Relaxed structures from a DFT study of interstitial Ti in B4C (Cm)

They can include metastable forms and reference structures, such as a clean host or a free molecule. Learned potentials proposed many of the starting structures, and made any amorphous part.

A periodic cell (B96C24Ti, charge +1, net moment 3 μB), relaxed in HSE06:
121
Lattice="-4.8622 0 8.8409 -8.7521 -5.594 -0.0004 8.7521 -5.594 0.0004" pbc="T T T"
B 0.041 -11.146 0.031
B 4.388 -2.818 0.006
B 0.896 -9.722 0.542
B -3.499 -6.983 0.528
B 0.862 -7.012 0.515
B 5.301 -6.982 0.542
B -3.549 -4.273 0.506
B 5.253 -4.251 0.535
B 0.89 -4.169 0.512
B 0.978 -1.404 0.559
B -1.993 -7.498 1.344
B 2.375 -6.487 1.332
B 2.384 -4.693 1.341
B -2.026 -3.628 1.328
B -1.989 -9.292 1.353
B -4.927 -7.493 1.442
B 3.802 -7.483 1.421
B -6.326 -6.484 1.373
B -0.582 -6.483 1.422
B -6.354 -4.682 1.355
B -0.581 -4.653 1.411
B -4.951 -3.71 1.433
B 3.812 -3.709 1.443
B -0.531 -10.221 1.465
B -0.526 -0.787 1.634
B -2.001 -1.722 1.715
B 0.98 -9.735 2.284
B -7.744 -6.993 2.321
B -3.419 -6.977 2.275
B 0.937 -6.995 2.254
B 5.247 -6.96 2.342
B -3.41 -4.223 2.255
B 0.941 -4.156 2.265
B 5.326 -4.22 2.28
B -2.549 -8.396 2.797
B -6.881 -5.575 2.806
B 1.808 -5.583 2.779
B -4.345 -8.397 2.915
B 0.014 -5.581 2.895
B -4.381 -2.817 2.897
B -2.604 -2.801 2.863
B -8.667 -5.551 2.972
C 1.08 -8.363 3.071
C -3.269 -5.593 3.079
C 5.437 -5.567 3.136
C 1.079 -2.788 3.107
B -0.264 -8.384 3.562
B -4.608 -5.624 3.559
B 4.091 -5.572 3.586
B -0.267 -2.817 3.598
C -1.599 -8.406 4.084
C -5.943 -5.624 4.077
C 2.745 -5.599 4.07
C -1.609 -2.822 4.107
C -5.074 -8.407 4.406
B 1.95 -8.402 4.37
C -9.443 -5.596 4.418
B -2.419 -5.608 4.409
C -0.699 -5.601 4.394
C -5.091 -2.821 4.356
B 1.949 -2.816 4.431
B -2.421 -0.009 4.429
B -5.931 -6.976 4.949
B -1.557 -7.042 4.937
B 2.811 -6.97 4.899
B -5.914 -4.258 4.89
B -1.558 -9.761 4.952
B 2.815 -4.252 4.952
B -1.55 -4.182 4.955
B -1.55 -1.45 4.95
B -0.057 -6.508 5.75
B -4.416 -3.731 5.711
B -4.418 -1.917 5.698
B -4.426 -9.313 5.773
B -4.428 -7.514 5.765
B 1.36 -7.503 5.78
B -8.801 -6.514 5.772
B -3.003 -6.515 5.841
B -8.809 -4.722 5.754
B -2.994 -4.708 5.836
B -0.047 -4.716 5.768
B -7.382 -3.758 5.757
B -2.996 -0.921 5.848
B -2.996 -10.296 5.859
B -7.375 -7.501 5.857
B 1.375 -3.723 5.862
B 2.895 -6.988 6.611
B -5.854 -4.268 6.622
B -1.483 -9.778 6.696
B -5.865 -6.992 6.695
B -1.492 -7.028 6.682
B -1.485 -4.193 6.695
B 2.89 -4.245 6.703
B -1.483 -1.438 6.696
B -4.923 -2.854 7.098
B -4.992 -8.41 7.217
B -9.359 -5.61 7.215
B -0.619 -5.614 7.214
B -6.936 -2.929 7.166
B -6.785 -8.412 7.332
B -11.15 -5.601 7.33
B -2.413 -5.606 7.314
C -1.395 -8.401 7.503
C -5.743 -5.602 7.497
C 3.021 -5.634 7.532
C -1.33 -2.818 7.517
B -2.735 -8.378 7.973
B -7.085 -5.626 7.992
B 1.654 -5.637 8.037
B -2.673 -2.783 7.968
C -4.057 -8.38 8.513
C -8.423 -5.635 8.51
C 0.302 -5.611 8.516
C -4.009 -2.797 8.484
C -7.678 -2.973 8.641
C -7.502 -8.408 8.826
B -0.537 -8.414 8.826
C -11.857 -5.575 8.832
B -4.874 -5.584 8.824
C -3.135 -5.592 8.806
Ti -5.929 -1.928 8.769

A periodic cell (B96C24Ti, charge +1, net moment 1 μB), relaxed in HSE06 with forces of up to 0.22 eV/Å left:
121
Lattice="-4.8622 0 8.8409 -8.7521 -5.594 -0.0004 8.7521 -5.594 0.0004" pbc="T T T"
B -8.706 -5.558 0.042
B 4.386 -2.82 0.009
B 0.891 -9.719 0.547
B -3.5 -6.986 0.529
B 0.865 -7.009 0.517
B 5.344 -6.986 0.53
B -3.554 -4.267 0.497
B 5.251 -4.253 0.536
B 0.893 -4.168 0.514
B 0.972 -1.392 0.573
B -1.99 -7.502 1.343
B 2.386 -6.482 1.329
B 2.386 -4.689 1.343
B -2.011 -3.604 1.322
B -1.991 -9.299 1.353
B -4.924 -7.495 1.444
B 3.825 -7.468 1.41
B -6.32 -6.484 1.377
B -0.58 -6.482 1.424
B -6.348 -4.68 1.358
B -0.578 -4.65 1.412
B -4.939 -3.701 1.427
B 3.813 -3.708 1.447
B -0.529 -10.231 1.467
B -0.504 -0.797 1.642
B -1.982 -1.714 1.692
B -3.385 -4.211 2.241
B 0.985 -9.738 2.289
B -7.735 -6.994 2.324
B -3.414 -6.976 2.275
B 0.943 -6.993 2.253
B 0.943 -4.154 2.265
B 5.326 -4.221 2.284
B 5.265 -6.955 2.356
B -2.545 -8.398 2.796
B -6.875 -5.573 2.811
B 1.81 -5.58 2.779
B -4.343 -8.396 2.919
B 0.015 -5.58 2.896
B -4.362 -2.804 2.899
B -2.598 -2.781 2.873
B -8.662 -5.548 2.981
C 1.083 -8.362 3.065
C -3.258 -5.585 3.069
C 5.433 -5.562 3.145
C 1.078 -2.788 3.11
B -0.259 -8.379 3.565
B -4.595 -5.622 3.553
B 4.088 -5.572 3.59
B -0.27 -2.814 3.597
C -1.596 -8.406 4.084
C -5.929 -5.625 4.076
C 2.742 -5.599 4.075
C -1.608 -2.822 4.116
C -5.075 -8.41 4.411
B -11.175 -5.6 4.431
C -9.444 -5.596 4.422
B -2.42 -5.608 4.406
C -0.7 -5.601 4.396
B -6.796 -2.814 4.36
C -5.076 -2.819 4.359
B 1.948 -2.817 4.435
B -1.559 -7.043 4.937
B 2.798 -6.967 4.904
B -5.908 -4.255 4.881
B -1.559 -9.761 4.954
B -5.93 -6.977 4.951
B 2.813 -4.254 4.958
B -1.552 -4.181 4.956
B -1.548 -1.449 4.952
B -7.382 -3.769 5.727
B -4.419 -3.735 5.711
B -4.417 -1.915 5.697
B -4.427 -9.315 5.78
B -4.43 -7.515 5.768
B 1.359 -7.507 5.772
B -8.802 -6.515 5.775
B -3.006 -6.516 5.84
B -0.061 -6.509 5.753
B -8.811 -4.726 5.751
B -2.997 -4.709 5.834
B -0.051 -4.717 5.771
B -2.995 -0.92 5.846
B -2.996 -10.297 5.862
B -7.376 -7.502 5.859
B 1.373 -3.725 5.867
B 2.896 -6.996 6.609
B -5.853 -4.259 6.626
B -1.485 -9.779 6.698
B -5.867 -6.989 6.698
B -1.497 -7.03 6.683
B -1.49 -4.193 6.695
B 2.89 -4.247 6.713
B -1.484 -1.438 6.697
B -4.921 -2.836 7.096
B -4.994 -8.408 7.222
B -9.36 -5.612 7.217
B -0.628 -5.614 7.215
B -6.996 -2.966 7.152
B -6.787 -8.412 7.337
B -11.152 -5.603 7.33
B -2.417 -5.604 7.313
C -1.41 -8.404 7.499
C 3.013 -5.652 7.546
C -5.749 -5.596 7.5
C -1.336 -2.818 7.521
B -2.746 -8.379 7.973
B -7.092 -5.617 8.003
B 1.633 -5.649 8.017
B -2.681 -2.772 7.961
C -4.063 -8.378 8.521
C -8.431 -5.641 8.513
C 0.293 -5.604 8.512
C -7.701 -3.001 8.548
C -4.016 -2.784 8.492
C -7.504 -8.41 8.827
B -0.546 -8.414 8.821
C -11.857 -5.577 8.838
B -4.876 -5.582 8.825
C -3.136 -5.589 8.806
Ti -5.981 -1.984 8.782

A periodic cell (B96C24Ti, charge -3, net moment 1 μB), relaxed in DD-RSH-CAM:
121
Lattice="-4.8622 0 8.8409 -8.7521 -5.594 -0.0004 8.7521 -5.594 0.0004" pbc="T T T"
B -4.369 -8.39 0.012
B 4.062 -8.497 0.138
B 5.122 -6.992 0.424
B 0.839 -9.772 0.544
B -3.499 -6.962 0.513
B 0.89 -7.027 0.52
B 0.866 -4.156 0.523
B 5.237 -4.232 0.514
B 0.871 -1.427 0.547
B -3.733 -4.336 0.63
B -1.999 -9.302 1.34
B -1.98 -7.503 1.34
B 2.374 -4.679 1.345
B -2.086 -3.843 1.272
B -1.928 -1.951 1.323
B -0.592 -10.297 1.435
B -6.377 -6.501 1.379
B -0.553 -6.517 1.427
B 2.372 -6.466 1.355
B -6.437 -4.728 1.409
B -0.596 -4.728 1.429
B 3.814 -3.695 1.447
B -4.933 -7.486 1.451
B 3.764 -7.483 1.464
B -0.564 -0.916 1.499
B -5.08 -3.758 1.568
B 0.941 -7.012 2.243
B 5.312 -7.008 2.227
B 0.913 -9.754 2.295
B -3.409 -6.994 2.284
B -3.48 -4.29 2.295
B 0.925 -4.166 2.272
B 5.337 -4.228 2.27
B 0.945 -1.42 2.298
B -2.573 -2.843 2.716
B -2.473 -8.406 2.806
B -6.959 -5.599 2.827
B 1.806 -5.579 2.784
B -4.32 -8.402 2.924
B -8.748 -5.591 2.919
B 0.024 -5.615 2.9
B -4.364 -2.833 2.906
C 1.112 -8.335 2.998
C -3.302 -5.654 3.139
C 5.448 -5.629 3.067
C 1.074 -2.796 3.116
B 4.099 -5.601 3.507
B -0.297 -2.818 3.509
B -4.649 -5.576 3.592
B 0.035 -8.677 3.976
C -1.634 -2.835 4.031
C -1.501 -8.452 4.091
C -5.993 -5.586 4.098
C 2.776 -5.564 4.054
B 2.018 -8.359 4.265
B -6.801 -8.385 4.434
C -5.069 -8.386 4.41
C -9.516 -5.651 4.371
B -2.405 -5.642 4.425
C -0.686 -5.612 4.395
C -5.017 -2.79 4.374
B -2.471 -0.043 4.395
B -1.682 -9.776 4.928
B -1.512 -7.085 4.945
B 2.873 -6.952 4.88
B -1.563 -4.18 4.922
B -1.56 -1.47 4.9
B -5.926 -6.942 4.969
B -5.994 -4.215 4.963
B 2.816 -4.226 4.955
B -7.678 -3.62 5.365
B -8.904 -4.738 5.651
B -4.352 -1.916 5.672
B -3.061 -10.337 5.834
B -4.452 -9.301 5.78
B -4.422 -7.495 5.782
B 1.432 -7.499 5.819
B -8.815 -6.525 5.752
B -0.006 -6.474 5.771
B -3.003 -4.725 5.835
B -0.046 -4.688 5.752
B -4.449 -3.747 5.756
B -2.988 -0.95 5.811
B -7.368 -7.474 5.863
B -2.977 -6.528 5.854
B 1.377 -3.692 5.862
B 3.081 -6.881 6.597
B -1.556 -9.827 6.658
B -1.466 -7.014 6.69
B -5.862 -6.937 6.733
B -1.485 -4.186 6.677
B 2.874 -4.217 6.723
B -1.499 -1.461 6.668
B -5.83 -4.163 6.804
B -4.789 -2.746 7.146
B -4.975 -8.387 7.224
B -9.397 -5.653 7.201
B -0.578 -5.581 7.222
B -6.781 -8.383 7.337
B -11.189 -5.641 7.322
B -2.39 -5.605 7.32
C -1.397 -8.433 7.445
B -6.421 -2.556 7.374
C 2.989 -5.573 7.492
Ti -8.119 -3.56 7.544
C -1.33 -2.817 7.504
C -5.733 -5.586 7.563
B -2.649 -2.792 8.027
B -2.638 -8.45 8.135
B 1.686 -6.065 8.129
B -7.023 -5.22 8.237
C -4.027 -8.405 8.522
C -8.474 -5.622 8.498
C 0.301 -5.549 8.529
C -3.977 -2.78 8.535
C -7.102 -1.957 8.61
C -7.504 -8.392 8.823
C -11.904 -5.617 8.837
B -4.833 -5.603 8.832
C -3.114 -5.585 8.817
B 3.857 -5.608 8.829

A periodic cell (B96C24Ti, charge -4), relaxed in DD-RSH-CAM with forces of up to 0.19 eV/Å left:
121
Lattice="-4.8622 0 8.8409 -8.7521 -5.594 -0.0004 8.7521 -5.594 0.0004" pbc="T T T"
B -8.724 -5.609 0.011
C 1.716 -5.615 0.003
B -4.357 -2.786 0.018
B 4.052 -2.885 0.135
B -3.628 -6.994 0.422
B 0.871 -9.75 0.531
B 5.269 -6.945 0.513
B -3.508 -4.227 0.519
B 0.896 -1.431 0.536
B 0.879 -7.02 0.553
B 5.071 -4.321 0.632
B 0.848 -4.174 0.554
B -2.079 -9.421 1.324
B -1.915 -7.546 1.347
B -1.99 -3.706 1.348
B -1.971 -1.904 1.346
B -0.595 -10.309 1.441
B -6.373 -6.461 1.37
B 2.386 -6.497 1.385
B -6.37 -4.675 1.353
B -0.581 -4.702 1.447
B 2.328 -4.726 1.414
B -0.548 -0.915 1.44
B -4.983 -7.477 1.477
B 3.832 -7.478 1.456
B -0.552 -6.511 1.517
B -4.93 -3.687 1.452
B 3.693 -3.767 1.56
B -3.433 -7.004 2.231
B 0.931 -9.755 2.278
B 0.96 -7.009 2.305
B 5.283 -4.283 2.314
B -3.407 -4.224 2.276
B 0.927 -4.153 2.304
B -3.399 -1.396 2.288
B 0.948 -1.41 2.253
B -2.572 -8.435 2.735
B -6.94 -5.572 2.793
B 1.808 -5.595 2.834
B -2.465 -2.808 2.811
B -4.37 -8.429 2.914
B -8.721 -5.606 2.907
B 0.019 -5.586 2.929
B -4.312 -2.806 2.925
C 1.117 -2.732 3.003
C 1.079 -8.384 3.124
C -3.3 -5.622 3.076
C 5.461 -5.659 3.152
B -0.302 -8.4 3.486
B -4.647 -5.616 3.521
B 4.116 -5.545 3.593
C -1.626 -8.422 4.045
B 0.045 -3.069 3.992
C -5.973 -5.562 4.061
C 2.771 -5.582 4.106
C -1.495 -2.853 4.097
B -6.733 -8.347 4.272
C -5.014 -8.389 4.386
C -9.429 -5.602 4.404
B -2.462 -5.634 4.401
C -0.752 -5.647 4.38
B -6.794 -2.788 4.441
C -5.058 -2.792 4.411
B -2.396 -0.044 4.433
B -1.559 -9.767 4.931
B -1.55 -7.059 4.908
B -5.888 -6.95 4.894
B -1.673 -4.179 4.936
B 2.843 -6.943 4.97
B -5.926 -4.224 4.959
B 2.733 -4.214 4.979
B -1.503 -1.484 4.952
B 1.053 -3.611 5.348
B -4.352 -7.506 5.686
B -0.138 -4.74 5.656
B -3.006 -10.314 5.839
B -4.458 -9.334 5.755
B -7.319 -7.497 5.829
B -8.753 -6.467 5.781
B -2.982 -6.542 5.819
B -0.054 -6.522 5.763
B -8.794 -4.681 5.761
B -3.05 -4.743 5.838
B -4.439 -3.711 5.783
B -4.404 -1.908 5.778
B 1.401 -7.47 5.872
B -7.364 -3.688 5.87
B -2.968 -0.929 5.859
B -5.657 -6.88 6.616
B -1.485 -9.774 6.685
B -10.213 -7.01 6.694
B -1.49 -7.048 6.676
B 2.928 -6.947 6.732
B -5.863 -4.214 6.729
B -1.543 -4.228 6.665
B -5.859 -9.779 6.836
B -4.791 -8.349 7.149
B -9.33 -5.573 7.228
B -0.638 -5.641 7.212
B -4.949 -2.797 7.229
B -11.142 -5.602 7.326
B -2.429 -5.636 7.329
B -6.763 -2.787 7.343
B -6.427 -8.129 7.396
C -1.398 -2.832 7.436
C -1.324 -8.404 7.513
C -5.753 -5.564 7.506
Ti 0.642 -3.536 7.543
C 3.088 -5.61 7.557
B -2.649 -8.387 8.025
B 1.721 -5.221 8.006
B -7.063 -6.051 8.143
B -2.595 -2.861 8.203
C -3.973 -8.375 8.541
C 0.314 -5.621 8.49
C -8.455 -5.541 8.533
C -4.009 -2.809 8.533
C -7.075 -7.517 8.631
C -11.861 -5.583 8.83
B -4.887 -5.603 8.84
C -7.49 -2.792 8.829

A periodic cell (B96C24Ti, charge +2, net moment 2 μB), relaxed in DD-RSH-CAM with forces of up to 0.15 eV/Å left:
121
Lattice="-4.8622 0 8.8409 -8.7521 -5.594 -0.0004 8.7521 -5.594 0.0004" pbc="T T T"
B -4.313 -8.392 -0.001
B -4.378 -2.797 0.002
B 0.859 -9.723 0.51
B 0.862 -7.058 0.509
B 5.243 -6.956 0.532
B -3.417 -6.936 0.509
B 5.337 -4.251 0.509
B -3.507 -4.231 0.53
B 0.791 -4.226 0.474
B 0.798 -1.365 0.472
B -1.955 -9.278 1.344
B -1.954 -7.506 1.342
B -6.353 -6.327 1.312
B 2.4 -4.86 1.31
B -2.008 -3.7 1.349
Ti 2.171 -2.796 1.324
B -2.008 -1.896 1.346
B -0.568 -10.246 1.43
B 3.811 -7.492 1.441
B -4.777 -7.385 1.437
B 2.364 -6.565 1.359
B -0.567 -6.534 1.432
B -0.617 -4.727 1.427
B -6.389 -4.624 1.355
B 3.976 -3.799 1.437
B -4.942 -3.692 1.443
B -0.616 -0.865 1.427
B -3.356 -9.839 2.281
B 0.925 -9.734 2.281
B 0.927 -7.046 2.28
B 5.32 -6.968 2.284
B -7.888 -6.945 2.3
B -3.355 -6.941 2.283
B -3.432 -4.218 2.283
B 0.862 -4.24 2.301
B -2.522 -8.39 2.802
B 1.806 -5.644 2.805
B -6.947 -5.54 2.805
B -2.558 -2.796 2.8
B -4.31 -8.39 2.917
B -8.756 -5.561 2.918
B -0.006 -5.626 2.918
B -4.353 -2.796 2.92
C 1.067 -8.389 3.115
C -3.284 -5.587 3.112
C 5.466 -5.599 3.113
C 1.054 -2.796 3.096
B -0.269 -8.389 3.609
B -4.633 -5.571 3.588
B 4.117 -5.616 3.592
B -0.299 -2.797 3.575
C -1.611 -8.39 4.101
C -5.986 -5.583 4.071
C 2.764 -5.602 4.073
C -1.622 -2.796 4.102
B -6.809 -8.39 4.425
C -5.073 -8.389 4.385
C -9.463 -5.586 4.409
B -2.428 -5.588 4.434
C -0.712 -5.598 4.41
B -6.808 -2.797 4.424
C -5.083 -2.795 4.402
B -2.428 -0.007 4.434
B 2.81 -6.955 4.948
B -5.939 -6.947 4.93
B -5.939 -4.23 4.946
B 2.816 -4.238 4.929
B -1.567 -9.751 4.956
B -1.565 -7.03 4.956
B -1.563 -4.156 4.96
B -1.56 -1.437 4.959
B -4.43 -7.491 5.749
B -4.43 -9.293 5.751
B -7.384 -7.479 5.844
B -8.807 -6.493 5.769
B -0.058 -6.495 5.772
B -8.81 -4.695 5.769
B -0.055 -4.697 5.768
B -4.439 -3.698 5.765
B 1.368 -3.705 5.847
B -4.439 -1.898 5.763
B -3.007 -10.276 5.855
B 1.366 -7.48 5.856
B -3.007 -6.503 5.857
B -3.01 -4.681 5.866
B -7.386 -3.705 5.856
B -3.009 -0.91 5.868
B -1.488 -9.758 6.7
B -5.865 -6.969 6.675
B -1.488 -7.022 6.699
B 2.881 -6.961 6.693
B -5.871 -4.225 6.691
B -1.49 -4.175 6.71
B 2.888 -4.217 6.674
B -1.489 -1.417 6.709
B -4.99 -8.39 7.192
B -9.371 -5.589 7.224
B -0.619 -5.596 7.225
B -5.019 -2.795 7.206
B -6.771 -8.39 7.31
B -11.169 -5.572 7.328
B -2.417 -5.616 7.33
B -6.8 -2.797 7.333
C -1.352 -8.39 7.525
C -5.734 -5.605 7.499
C 3.018 -5.58 7.5
C -1.329 -2.795 7.548
B -2.737 -2.803 7.787
B -2.705 -8.391 7.971
B -7.082 -5.57 7.958
B 1.67 -5.615 7.958
C -4.049 -8.39 8.48
C -8.408 -5.579 8.5
C 0.344 -5.606 8.5
C -4.043 -2.797 8.474
B -4.903 -11.143 8.83
C -7.467 -8.389 8.807
C -3.157 -5.656 8.8
B -4.901 -5.639 8.829
C -11.908 -5.53 8.799
C -7.516 -2.796 8.824

A periodic cell (B96C24Ti, net moment 2 μB), relaxed in DD-RSH-CAM with forces of up to 0.13 eV/Å left:
121
Lattice="-4.8622 0 8.8409 -8.7521 -5.594 -0.0004 8.7521 -5.594 0.0004" pbc="T T T"
B -4.374 -8.375 0.039
C -2.651 -8.389 0.012
C -7.043 -5.594 0.018
B -4.361 -2.808 0.006
B -0.014 -0.005 0.038
B 0.916 -7.053 0.435
B 5.258 -6.969 0.542
B -3.504 -4.24 0.545
B 0.852 -4.168 0.488
B 5.241 -4.238 0.543
B 0.849 -9.754 0.564
B -3.502 -6.948 0.559
B 0.848 -1.445 0.56
B -0.55 -6.572 1.298
B 2.41 -6.516 1.263
B 2.382 -4.697 1.284
B -2.011 -9.312 1.376
B -1.997 -7.525 1.352
B 3.817 -7.493 1.417
B -6.394 -6.496 1.383
B -6.408 -4.687 1.385
B -0.586 -4.723 1.375
B -4.96 -3.713 1.443
B -2.003 -3.708 1.363
B 3.797 -3.698 1.443
B -1.999 -1.909 1.371
B -0.59 -10.287 1.467
B -4.951 -7.469 1.466
B -0.586 -0.913 1.469
B 1.025 -7.101 2.146
B 0.95 -4.186 2.195
B 0.883 -9.738 2.341
B -3.426 -6.966 2.305
B 5.308 -6.973 2.286
B -3.439 -4.225 2.294
B 5.301 -4.227 2.292
B 0.918 -1.439 2.316
B -0.036 -5.811 2.698
B 1.869 -5.657 2.669
B -2.569 -8.413 2.83
B -6.956 -5.589 2.823
B -2.586 -2.792 2.824
B -4.363 -8.385 2.922
B -8.753 -5.594 2.947
B -4.377 -2.795 2.906
C 0.944 -8.343 3.115
C -3.276 -5.593 3.129
C 5.443 -5.605 3.123
C 1.02 -2.843 3.138
B -4.622 -5.576 3.604
B 4.098 -5.579 3.575
B -0.416 -7.874 3.68
B -0.353 -2.89 3.689
C -1.692 -8.502 4.138
C -0.658 -6.266 4.118
C -5.979 -5.573 4.09
C 2.754 -5.589 4.074
C -1.702 -2.726 4.136
Ti 0.777 -4.751 4.344
C -5.079 -8.367 4.416
B 1.873 -8.362 4.405
C -9.47 -5.596 4.434
B -2.296 -5.618 4.388
C -5.111 -2.778 4.387
B -6.8 -8.342 4.458
B -2.455 -0.01 4.46
B -5.963 -4.201 4.932
B -1.576 -9.796 4.955
B -1.704 -7.18 4.971
B 2.807 -6.964 4.953
B -5.925 -6.915 4.966
B 2.869 -4.195 4.989
B -1.58 -1.407 4.987
B -1.515 -4.04 5.052
B -0.059 -6.434 5.736
B -4.436 -3.685 5.734
B -4.407 -9.271 5.793
B -4.424 -7.464 5.785
B -8.82 -6.48 5.8
B -8.819 -4.69 5.784
B -2.967 -4.658 5.812
B -4.436 -1.887 5.774
B -3.005 -10.281 5.888
B 1.359 -7.458 5.885
B -7.362 -7.418 5.894
B -3.01 -6.475 5.879
B -7.403 -3.685 5.857
B -3.018 -0.895 5.901
B 1.403 -3.589 6.032
B -0.139 -4.477 6.081
B -5.824 -9.788 6.749
B -1.491 -9.759 6.715
B -10.255 -6.993 6.736
B -1.482 -7.007 6.699
B 2.884 -6.953 6.706
B -5.848 -6.934 6.708
B -5.87 -4.197 6.673
B -1.583 -4.11 6.817
B -4.958 -8.372 7.23
B -9.374 -5.581 7.246
B -4.997 -2.789 7.208
B -2.429 -5.59 7.327
B -0.661 -5.558 7.276
B -6.787 -2.792 7.337
B -6.746 -8.346 7.397
B -11.176 -5.579 7.371
C -1.322 -8.376 7.527
C -5.735 -5.562 7.49
C 3.015 -5.581 7.545
C -1.386 -2.725 7.612
B -2.667 -8.432 7.977
B -7.077 -5.572 7.989
B 1.664 -5.602 8.019
B -2.726 -2.759 8.056
C -4.007 -8.431 8.485
C -8.408 -5.596 8.525
C 0.323 -5.609 8.529
C -4.08 -2.793 8.512
B -4.858 -5.603 8.782
C -3.141 -5.605 8.768
C -7.501 -2.802 8.837

A periodic cell (B96C24Ti, charge -2), relaxed in DD-RSH-CAM:
121
Lattice="-4.8622 0 8.8409 -8.7521 -5.594 -0.0004 8.7521 -5.594 0.0004" pbc="T T T"
B -4.356 -8.365 0.007
B -8.747 -5.595 0.01
B 0.88 -9.757 0.532
B 0.936 -7.044 0.453
B -3.482 -6.936 0.533
B 5.254 -6.927 0.475
B -3.522 -4.206 0.49
B 5.262 -4.219 0.499
B 0.932 -4.148 0.503
B 0.881 -1.44 0.547
B -0.532 -4.637 1.241
B -1.99 -3.655 1.247
B -1.979 -9.291 1.335
B -1.955 -7.492 1.347
B 2.459 -6.488 1.253
B 2.415 -4.67 1.319
B -1.991 -1.867 1.317
B -0.56 -10.282 1.434
B -4.934 -7.473 1.438
B 3.835 -7.464 1.38
B -6.372 -6.502 1.37
B -0.483 -6.5 1.388
B -6.38 -4.698 1.352
B -4.965 -3.676 1.402
B 3.83 -3.685 1.42
B -0.561 -0.903 1.438
B 1.132 -7.121 2.158
B 5.317 -6.943 2.24
B -3.465 -4.177 2.229
B 0.935 -9.768 2.3
B -3.42 -6.972 2.273
B 0.951 -4.194 2.305
B 5.336 -4.207 2.256
B 0.929 -1.45 2.314
B 1.97 -5.632 2.714
B -2.522 -8.398 2.8
B -6.919 -5.598 2.806
B -2.561 -2.747 2.771
B -4.337 -8.382 2.903
B 0.335 -5.862 2.912
B -8.731 -5.597 2.912
B -4.37 -2.771 2.884
C -3.365 -5.56 3.013
C 1.031 -8.412 3.072
C 5.465 -5.585 3.078
C 1.038 -2.807 3.138
Ti -1.362 -4.829 3.231
B 4.143 -5.585 3.6
B -0.277 -7.931 3.711
B -4.566 -5.534 3.79
B -0.21 -3.197 3.899
C -1.658 -8.441 4.115
C -5.983 -5.576 4.107
C 2.804 -5.599 4.09
C -1.681 -2.785 4.096
C -0.318 -6.441 4.173
B -6.787 -8.374 4.398
C -5.071 -8.384 4.401
B 1.904 -8.381 4.401
C -9.465 -5.591 4.397
C -5.105 -2.784 4.405
B -2.444 -0.01 4.428
B -2.834 -5.512 4.581
B -1.703 -6.996 4.842
B -1.599 -9.759 4.929
B 2.791 -4.226 4.937
B -1.569 -1.437 4.93
B 2.805 -6.962 4.95
B -5.936 -6.938 4.955
B -5.982 -4.216 4.963
B -1.858 -4.045 5.089
B 0.011 -6.438 5.727
B -0.176 -4.535 5.654
B -4.457 -9.305 5.764
B -7.375 -7.453 5.849
B -4.449 -7.519 5.791
B -8.817 -6.482 5.756
B -8.836 -4.684 5.753
B -4.512 -3.672 5.837
B 1.327 -3.646 5.843
B -4.448 -1.899 5.78
B -3.023 -10.291 5.857
B 1.374 -7.463 5.909
B -3.059 -6.519 5.912
B -7.419 -3.68 5.859
B -3.011 -0.915 5.866
B -3.168 -4.647 6.019
B -1.495 -6.987 6.642
B -1.505 -9.755 6.683
B -5.871 -6.969 6.694
B 2.884 -6.957 6.705
B -5.916 -4.204 6.714
B 2.851 -4.224 6.688
B -1.552 -4.107 6.728
B -1.491 -1.408 6.696
B -0.626 -5.55 7.121
B -5.014 -8.407 7.214
B -9.375 -5.58 7.204
B -5.024 -2.779 7.244
B -6.797 -8.379 7.326
B -11.168 -5.589 7.336
B -2.421 -5.571 7.329
B -6.797 -2.781 7.334
C -1.341 -8.364 7.486
C -5.722 -5.6 7.509
C 3.024 -5.588 7.528
C -1.348 -2.743 7.56
B -2.696 -8.38 7.911
B 1.656 -5.589 7.925
B -7.061 -5.574 8.001
B -2.698 -2.781 7.987
C 0.32 -5.563 8.442
C -4.023 -8.42 8.463
C -8.412 -5.577 8.489
C -4.037 -2.78 8.495
C -7.498 -8.377 8.816
B -0.49 -8.368 8.803
C -11.882 -5.599 8.831
B -4.802 -5.596 8.787
C -3.079 -5.595 8.789
C -7.525 -2.759 8.79
